Q: What does PBEsol+D3(BJ) give for the (010) surface of Cu2GeSe3 (Cmc21) (10.1 Å film)?
A: The electron affinity is 4.44 eV.

Q: What does SevenNet-0 (machine-learned potential) give for trigonal HgZnSeTe (P3m1)?
A: The lowest optical phonon at the zone centre (negative if imaginary) is 19.90 cm⁻¹.

Task: estimate the r²SCAN+D3(BJ) result for Hf2TiS5Se (Cm).
Answer: volume 21.8 Å³ per atom

Q: What does DD-r²SCANH give for neutral Sb_Al (site 2 of 2) in orthorhombic GaAl3Sb4 (Pmm2) (32-atom cell) (remark: doubtful)?
A: The calculated widest gap near the Fermi level is 0.483 eV.